[DFT (r2SCAN)] Sn3U (111) (Pm-3m, no. 221) (remark: on (111), O next to U, H to Sn): energy of H2O's fragments side by side in r2SCAN = -0.69 eV
[DFT (r2SCAN)] ordered ZnTe0.75Se0.25 (P-43m, no. 215): theoretical band gap = 1.56 eV
[DFT (r2SCAN)] Cr2W (I4/mmm, no. 139): largest atomic moment = 1.60 μB, magnetisation = 0.00 T, size of the spin polarisation at Fermi level = 0.00 %, lead of parallel spins over the best other order = -75 meV per magnetic atom
[r2SCAN+rVV10] CaBiScSe4 (P2/m): net moment = 0.00 μB/atom